Simulation summary

At the transition-state theory on optB88-vdW//r²SCAN+rVV10 (no better than guessing on published processes) level, the initial uptake of Mo(CO)6 after the inhibitor 1-octanethiol (100 Pa; a full layer wherever it stays) on adsorbate-free Mo(110) against non-crystalline Si3N4 with 4.3 NH2 and 4.3 NH per square nanometre (precursor partial pressure 10 Pa) (remark: r2SCAN+rVV10 missed its lab check on sticking probabilities; first steps on ideal surfaces, not a film's selectivity; one patch of a glass that a learned potential made; the slab has a lower form; this approach missed its lab check on selectivity; uptake on Mo(110) is rough) shows a log10 of the ratio of the uptake rate on Mo(110) to that on Si3N4 at 150 °C of -38.2, a log10 of the ratio of the uptake rate on Mo(110) to that on Si3N4 at 250 °C of -31.6 and a log10 of the ratio of the uptake rate on Mo(110) to that on Si3N4 at 350 °C of -27.0.